DFT results

crystal	space group	system	method	remark	result
trigonal ordered W0.5Mo0.5Se1.5Te0.5	P3m1, no. 156	-1.5% uniaxial strain along [11-20]	DFT (LDA)	doubtful	mean electron effective mass 0.51 electron masses
orthorhombic ordered Si0.5Ge0.5	Pmma, no. 51	+3% biaxial strain in the (010) plane, other dimensions held	GFN1-xTB (tight binding)	-	lowest optical phonon at the zone centre (negative if imaginary) 93.22 cm⁻¹